{"compound": "tetragonal gallium vanadium oxide GaV₂O₄", "space_group": "I4₁/amd", "method": "r2SCAN+U", "ratio of bulk to shear moduli (K/G)": 2.90, "v_l [km/s]": 7.53, "v_t [km/s]": 3.66, "average sound speed v_avg [km/s]": 4.11, "characteristic Debye temperature Θ [K]": 559, "κ_L,min [W/m·K]": 1.7}
{"compound": "tetragonal lithium thallium tantalum sulfide Li₂TlTaS₄", "space_group": "I4̄2m", "method": "r²SCAN", "electron effective mass [mₑ]": 1.10}
{"compound": "C6H18Mn2O16", "space_group": "P-1", "method": "r2SCAN+U+rVV10", "electron effective mass [mₑ]": 11.00}
{"compound": "orthorhombic intermetallic CoIr₃", "space_group": "Imm2", "method": "r²SCAN", "number of electrons in occupied 3d states per Co atom": 7.6, "E_F-referenced center of mass of the occupied Co 3d partial DOS [eV]": -2.91, "number of electrons in occupied 5d states per Ir atom": 7.9, "E_F-referenced center of mass of the occupied Ir 5d partial DOS [eV]": -3.92}
{"compound": "trigonal Au₇P₁₀I", "space_group": "P3̄1m", "method": "HSE06", "computed electronic band gap [eV]": 0.95}
{"compound": "tetragonal intermetallic HfZrMoZn", "space_group": "P4mm", "method": "r²SCAN", "heat of formation [eV per atom]": -0.19}
{"compound": "tetragonal intermetallic TiFe₆Ga", "space_group": "P4/mmm", "method": "r²SCAN", "color coordinate L*": 79, "a*": 2, "colour coordinate b*": 0.00, "chroma (C*_ab)": 2}
{"compound": "tetragonal barium tin antimonide BaSnSb₂", "space_group": "I4/mcm", "method": "r2SCAN+rVV10", "average volume per atom [Å3/atom]": 33.5}
{"compound": "cubic strontium manganese chromium oxide Sr₂MnCrO₆", "space_group": "Fm3̄m", "method": "HSE06", "computed electronic band gap [eV]": 1.03}
{"compound": "rhombohedral barium iron iridium oxide Ba₂FeIr₃O₁₂", "space_group": "R3̄m", "method": "r²SCAN", "heat of formation [eV per atom]": -1.47}
{"compound": "hexagonal cesium barium antimonide CsBaSb", "space_group": "P6₃/mmc", "method": "r2SCAN+rVV10", "heat of formation [eV per atom]": -1.02}
{"compound": "rhombohedral Mn₃B₇O₁₃F", "space_group": "R3c", "method": "r2SCAN+U", "electron effective mass [mₑ]": 0.92}
{"compound": "AgPd(SO4)2", "space_group": "C2/m", "method": "r²SCAN", "average Bader charge of Ag [e]": 0.89, "average Bader charge of Pd [e]": 1.42, "average Bader charge of S [e]": 4.03, "average Bader charge of O [e]": -1.30}
{"compound": "trigonal BaPtTeO₆", "space_group": "P312", "method": "r²SCAN", "B_0 [GPa]": 103}
{"compound": "monoclinic intermetallic La₂PtSn₃", "space_group": "Cm", "method": "r²SCAN", "color coordinate L*": 78, "a*": 1, "colour coordinate b*": 3, "chroma (C*_ab)": 3}
{"compound": "orthorhombic Lu(SeO₃)Cl", "space_group": "Pnma", "method": "r²SCAN", "elastic tensor component C44 [GPa]": 24.6, "elastic tensor component C55 [GPa]": 42.7, "elastic tensor component C66 [GPa]": 7.6}